First-principles data

crystal & case & theory & remark & c-axis electron conductivity mass of the pristine host under equivalent rigid-band n-type doping [m_e] & optical effective mass normal to c of the undoped host at the same electron density in the rigid-band approximation [m_e] \\
\hline
ZnO (P63mc) with V on 2.78% of the Zn sites (1.2×10²¹ cm⁻³) & periodic array of neutral dopants, at the undoped r2SCAN lattice, no spin-orbit coupling & DFT (r2SCAN) & the same calculation in HSE06 missed its lab check & 0.457 & 0.477 \\
GaAlAs$_2$ (space group P-4m2) in which Si replaces 3.12% of the Ga atoms (3.4×10²⁰ cm⁻³) & ordered alloy, neutral dopants in a periodic supercell, undoped r2SCAN lattice parameters, without SOC & LAK on r²SCAN geometries & the same calculation in HSE06 missed its lab check & 0.362 & 0.290 \\
rutile GeO2 (P42/mnm) with Sb on 2.08% of the Ge sites (7.5×10²⁰ cm⁻³) & periodic array of neutral dopants, at the undoped r2SCAN lattice, no spin-orbit coupling & TASK on r²SCAN geometries & the same calculation in HSE06 missed its lab check & 0.375 & 0.460 \\
P6₃mc phase of ZnO with 1.39% of its zinc atoms replaced by lutetium (5.9×10²⁰ cm⁻³) & periodically repeated neutral dopants, lattice constants fixed at the undoped r2SCAN values, no SOC & DFT (r2SCAN) & the same calculation in HSE06 missed its lab check & 0.385 & 0.401 \\
GaAlAs$_2$ (space group P-4m2) in which Si replaces 6.25% of the Al atoms (6.8×10²⁰ cm⁻³) & ordered alloy, neutral dopants in a periodic supercell, undoped r2SCAN lattice parameters, without SOC & HSE06 on r²SCAN geometries & this method missed its lab check & 0.368 & 0.307 \\
Zn$_2$SnO$_4$ (P$_{4122}$) doped with Al on 3.12% of the Zn sites (7.7×10²⁰ cm⁻³) & periodically repeated neutral dopants, site with 6 O neighbors, r2SCAN lattice constants of the pristine host, no SOC & LAK on r²SCAN geometries & the same calculation in HSE06 missed its lab check & 0.403 & 0.398 \\